{"compound": "the reaction H2O* → OH* + H* on Ru(10-15) precovered with 2.2 tmm per nm²", "system": "1.35 nm² cell, tmm: trimethylenemethane", "method": "harmonic transition-state theory on RPBE//rev-vdW-DF2", "remark": "the layer has a lower arrangement that the search missed; counts from the reactant's rearranged layer; the search may have missed a lower arrangement of the layer; any barrier to entering the layer is left out", "log10 of the reaction probability per collision from the gas (300 °C, if the layer doesn't block it)": -7.2}
{"compound": "step HCHO* → CH2* + O* on hfac-precovered Rh(111) (1.3 hfac/nm²)", "system": "1.57 nm² cell, hfac: hexafluoroacetylacetonate", "method": "harmonic transition-state theory on rev-vdW-DF2", "remark": "this method missed its lab check on clean surfaces' barriers; any barrier to entering the layer is left out", "log10 of the reaction probability per collision from the gas (300 °C, if the layer doesn't block it)": -3.3}
{"compound": "the reaction CH3CH2I* → CH2CH2I* + H* on Mo(110) precovered with 1.7 C6H6 per nm²", "system": "1.75 nm² cell", "method": "harmonic transition-state theory on r2SCAN+rVV10//rev-vdW-DF2", "remark": "the same calculation in rev-vdW-DF2 missed its lab check on clean surfaces' barriers; any barrier to entering the layer is left out; the saddle is mainly another motion than the bond's breaking; may be too fast, as any rise to the separated fragments isn't counted; a reactant or product has no intact minimum; further bonds break past the saddle", "log10 of the reaction probability per collision from the gas (300 °C, if the layer doesn't block it)": 0.0}
{"compound": "decomposition of adsorbed CH3OH to adsorbed CH3 and adsorbed OH on Ir(111) with 7.8 preadsorbed Cl atoms per nm²", "system": "surface cell area 1.03 nm²", "method": "harmonic transition-state theory on RPBE//rev-vdW-DF2", "remark": "the search may have missed a lower arrangement of the layer; a lower path, on which other bonds change too, may exist", "log10 of the reaction probability per collision from the gas (300 °C, if the layer doesn't block it)": -32.4}